Simulation summary

compound; space group; experimental value; functional; remark; magnetic moment [Bohr magnetons per atom]
Mn3Li2F12; R-3, No. 148; -; r2SCAN+U; the magnetic order is undecided; 0.65
AsHBr2; P21; -; rVV10; -; 0.00
Cr4KO8; I4/m, No. 87; saturation moment per atom 0.68 μB; r2SCAN+rVV10; -; 0.69
CoF3; C2/c; -; DFT-HSE06; -; 0.00
Sr3VN3; Cmcm; -; r2SCAN+rVV10; -; 0.00
Mn2O4H; P21/m, No. 11; -; r2SCAN+U; -; 0.00
NiYF7; P21, No. 4; -; DFT-r2SCAN; -; 0.00
BaAgAl2Ge; P4/nmm; -; r2SCAN+rVV10; -; 0.00